Computed values

* N diffusion along the Σ5(310)[001] symmetric tilt GB in bcc W: r2SCAN (remark: this method missed its lab check) energy of N in the substitutional position above its ground-state configuration there 1.91 eV, energy of interstitial N above the most favourable N configuration there 0.00 eV
* N diffusion along the coincidence interface of Cu(111) with Ta-terminated trigonal Ta2N(0001), matched at 13:9 surface cells, rotated by 13.9°, Ta2N strained by -1.2% and -1.2%: RPBE (remark: the same calculation in r2SCAN missed its lab check; an idealized interface) energy of N in the substitutional position above its ground-state configuration there 0.31 eV
* N diffusion along the Σ13 (31-40)[0001] symmetric tilt grain boundary in hcp Ru: r2SCAN (remark: this method missed its lab check) energy of N in the substitutional position above its ground-state configuration there 0.88 eV, energy of interstitial N above the most favourable N configuration there 0.00 eV